At the DFT-LDA level, MnPtGa (P63/mmc) (-1.6% biaxial strain in the (0001) plane) shows a calculated band gap of 0.00 eV.
According to rSCAN, Pb2SnTiO6 (I4mm) has a cell volume per atom of 12.9 Å3/atom.
At the PBE+D3(BJ) level, Tl2Al2SSe3 (P3m1) (-2.4% uniaxial strain along [1-100], other dimensions held) (remark: doubtful) shows an electron effective mass m* of 0.11 m_0.
According to r2SCAN meta-GGA, NaZnAs (P4/nmm) (+2.25% biaxial strain in the (001) plane, other dimensions held) (remark: without LO-TO splitting) has a highest Γ-point phonon frequency of 218 cm⁻¹.
At the r2SCAN meta-GGA level, a sheet of MoWSe4 shows an E_vac − E_VBM of 5.43 eV.
At the DFT (PBEsol) level, Zn2AsI (P3m1) shows an E_f of -0.21 eV atom⁻¹.
According to DFT (PBEsol), TiInN2 (P4/mmm) (on the lattice of HfTiN2) has a calculated band gap of 0.00 eV.
At the vdW-DF-cx level, TiVSi4 (Amm2) shows a density of states N(E) averaged over approximately EF ± 0.2 eV of 0.499 states/eV per atom.
According to SevenNet-l3i5 (machine-learned potential), PbSnO2S (Amm2) has an E_f of -0.86 eV atom⁻¹.
At the DFT-LDA level, SrFe2ZrO6 (P4/mmm) (at 16 GPa) shows a calculated band gap of 0.00 eV.
According to SevenNet-0 (machine-learned potential), GeSi5 (I-4m2) (-2.25% biaxial strain in the (001) plane) has an energy relative to the unstrained structure of 9.597 meV/atom and an average in-plane normal stress (+ tensile, − compressive) of -3.246 GPa.
According to r2SCAN meta-GGA, TiNbN2 (Pmm2) (on the lattice of TiWN2) has a B0 of 351 GPa.
At the SevenNet-0 (machine-learned potential) level, Ti4VCrC4 (C2/m) (-3.6% biaxial strain in the (001) plane) shows a cell volume per atom of 10.8 Å3/atom.
At the DFT (PBEsol) level, YScAl2N4 (Pmm2) shows a longest N–neighbour distance in the first coordination sphere of 2.335 Å.
At the DFT-LDA level, TiSi (Cmmm) (+1.5% biaxial strain in the (001) plane) shows an a-axis length of 3.641 Å, a cell parameter along the b axis of 4.148 Å, a lattice constant c of 3.716 Å, a theoretical density of 4.494 g cm⁻³, an average nearest-neighbor distance of 2.601 Å and a smallest first-neighbour distance of silicon of 2.601 Å. Experiment gives unstrained TiSi (orthorhombic, Pnma) a density of 4.34 g/cm³ (printed as specific gravity).
At the DFT (PBEsol) level, Hf8C3N3 (C2/m) (+2% biaxial strain in the (001) plane, other dimensions held) shows a density of states N(E) averaged over approximately EF ± 0.4 eV of 0.439 states/eV per atom, an energy relative to the unstrained structure of 16.67 meV/atom and an average in-plane normal stress (+ tensile, − compressive) of 9.691 GPa.